Simulation summary

## AgSeO3 (P2_1/m)
DFT-r2SCAN results
remark: without LO-TO splitting
highest optical phonon frequency at Γ: 814 cm⁻¹